Computed values

Crystal; Space group; Method; Formation energy per atom [eV atom⁻¹]
Lu2In; P63/mmc; hybrid DFT (HSE06); -0.42
Ga2Ni2Ba; C2/m; optB86b-vdW; -0.38